{"formula": "B2 O6 Tl1 Y1", "sg": "R3̄", "xc": "HSE06", "theoretical least direct gap [eV]": 4.72, "density [g/cm³]": 5.86, "energy above competing phases [meV/atom]": 15}
{"formula": "PrCo2B2", "sg": "I4/mmm", "xc": "r2SCAN", "bulk modulus [GPa]": 149}